DFT results

* Sc2Ta3C5 (R-3m): DFT (PBE) E_form -0.7 eV atom⁻¹
* CoPRu (Pnma): r2SCAN meta-GGA E_form -0.3 eV atom⁻¹
* BiF5Hf2O3 (Cm): HSE06 hybrid DFT E_form -3.1 eV atom⁻¹
* cubic perovskite CoH3Mg: DFT (PBE) E_form -0.2 eV atom⁻¹